| formula | symmetry | functional | remark | theoretical min. direct gap [eV] |
|---|---|---|---|---|
| As1 Ca1 Cd1 Na1 | F-43m | HSEsol | doubtful: the k-points may have missed a band edge, or a crossing of bands | 0.242 |